niobium titanium silicide NbTiSi in I4/mmm by PET-OMat-S (machine-learned potential) => C44 95.54 GPa, ν (Hill average) 0.259, longitudinal acoustic velocity (polycrystalline average) 6.900 km/s, shear sound speed (polycrystalline) 3.936 km/s, θ$_{D}$ from the mean sound velocity 517.8 K